Calculated properties

w-boron nitride (P6$_3$mc) | DFT (LDA) | theoretical electronic band gap 4.95 eV [observed: BN (hexagonal (α-BN), P63/mmc): band gap = 6.0 eV (approximate)]
pyrite-type ruthenium disulphide | DFT-PBE | theoretical electronic band gap 0.59 eV [observed: band gap = 1.4 eV]